Simulation summary

| Compound | System | Theory | Remark | Result |
|---|---|---|---|---|
| reaction Mo(N(CH3)2)4* → Mo(N(CH3)2)3* + N(CH3)2* on Mo(110) precovered with 3.4 C2H5 per nm² | simulation cell of 1.75 nm² in the surface plane | harmonic transition-state theory on RPBE//rev-vdW-DF2 | may be too fast, as any rise to the separated fragments isn't counted; the reactant is unbound in this method, so this means little | lg(k_fwd/s⁻¹) at 200 °C 8.0; lg(k_fwd/s⁻¹) at 300 °C 8.9; lg(k_fwd/s⁻¹) at 400 °C 9.5 |
| B(NMe2)3 adsorbed on bare Cu(111) | coverage 1.14 per nm², intact | r²SCAN+rVV10 | - | shortest H-Cu bond length between adsorbate and surface 2.26 Å; maximum change in C–H bond length upon adsorption 0.016 Å |